Computed values

Calculations on NaAgUSe3 (sodium silver uranium selenide) (No. 63) with r2SCAN+rVV10 yield a Bader volume averaged over Na sites of 10.7 Å³, a Bader volume averaged over Ag sites of 20.5 Å³, a Bader volume averaged over U sites of 20.6 Å³ and a Bader volume averaged over Se sites of 33.2 Å³. Calculations on the Ta-V-Sn compound Ta3V8Sn (No. 156) with r²SCAN yield a Bader volume averaged over Ta sites of 18.0 Å³, a Bader volume averaged over V sites of 13.1 Å³ and a Bader volume averaged over Sn sites of 21.7 Å³. With r²SCAN, we obtain for alpha-AgVO3 (C2/c) a Bader volume averaged over Ag sites of 18.4 Å³, a Bader volume averaged over V sites of 7.7 Å³ and a Bader volume averaged over O sites of 15.3 Å³. With r²SCAN, we obtain for the La-Ru-Zn compound La3Ru2Zn9 (No. 71) a Bader volume averaged over La sites of 22.4 Å³, a Bader volume averaged over Ru sites of 19.4 Å³ and a Bader volume averaged over Zn sites of 17.5 Å³. With r²SCAN, we obtain for the Ta-Mn-Pt compound TaMnPt2 (No. 123) a Bader volume averaged over Ta sites of 13.0 Å³, a Bader volume averaged over Mn sites of 10.7 Å³ and a Bader volume averaged over Pt sites of 18.3 Å³. With r2SCAN+rVV10, we obtain for HgS (mercury sulfide) (No. 136) a Bader volume averaged over Hg sites of 26.4 Å³ and a Bader volume averaged over S sites of 27.3 Å³. With r2SCAN+rVV10, we obtain for Cs3RbMg2Cl8 (cesium rubidium magnesium chloride) (No. 164) a Bader volume averaged over Cs sites of 42.2 Å³, a Bader volume averaged over Rb sites of 25.2 Å³, a Bader volume averaged over Mg sites of 5.9 Å³ and a Bader volume averaged over Cl sites of 40.1 Å³. Calculations on the Ga-Sn compound Ga2Sn (No. 139) with r²SCAN yield a Bader volume averaged over Ga sites of 19.3 Å³ and a Bader volume averaged over Sn sites of 24.9 Å³. Calculations on C10H12CuN4O6 (No. 2) with r2SCAN+rVV10 yield a Bader volume averaged over Cu sites of 10.1 Å³, a Bader volume averaged over C sites of 8.1 Å³, a Bader volume averaged over O sites of 16.5 Å³, a Bader volume averaged over N sites of 13.4 Å³ and a Bader volume averaged over H sites of 3.9 Å³. With r²SCAN, we obtain for NaPbP3O9 (No. 2) a Bader volume averaged over Na sites of 8.4 Å³, a Bader volume averaged over Pb sites of 20.8 Å³, a Bader volume averaged over P sites of 2.9 Å³ and a Bader volume averaged over O sites of 16.5 Å³. Calculations on Ca2Cu4AuGe3 (calcium copper gold germanide) (No. 115) with r²SCAN yield a Bader volume averaged over Ca sites of 13.7 Å³, a Bader volume averaged over Cu sites of 15.6 Å³, a Bader volume averaged over Au sites of 23.3 Å³ and a Bader volume averaged over Ge sites of 21.0 Å³. Calculations on the Ca-In-Bi compound Ca2InBi4 (No. 139) with r2SCAN+rVV10 yield a Bader volume averaged over Ca sites of 15.6 Å³, a Bader volume averaged over In sites of 27.6 Å³ and a Bader volume averaged over Bi sites of 40.6 Å³.